First-principles data

| Crystal | Symmetry | Theory | Result |
|---|---|---|---|
| HfAuCuIn | F-43m | DFT-PBEsol | softest optical mode frequency at q = 0 (negative if unstable) 105.8 cm^-1 |
| LaSbO4 | I4_1/a | DFT-PBEsol | average electron effective mass 0.45 m_0 |